Simulation summary

PBEsol predicts that the Rb$_{2}$CdO$_{2}$(001) surface [Pbcn, orthorhombic] (t$_{film}$ = 6.3 Å) has a calculated direct gap E$_{g}$,dir of 1.017 eV. r²SCAN+D3(BJ) gives monoclinic Bi4TeSeS [#11] an average distance between Se and its 3 nearest neighbours of 2.876 angstrom and an average distance between Te and its 3 nearest neighbours of 3.051 angstrom. r²SCAN+SOC predicts that the (100) surface of FrNaH2 [P4/nmm] (18.0 Å film) has a calculated energy band gap of 3.0 eV. DD-r²SCANH predicts that a neutral In antisite on the Al site (site 2 of 5) in In$_{2}$Al$_{5}$AsSb$_{6}$ [Imm2, orthorhombic] (periodic cell with 28 atoms) has a calculated widest gap in the density of states around E$_{F}$ of 1.309 eV and a calculated E$_{gap}$ (HOMO-LUMO) of 1.309 eV.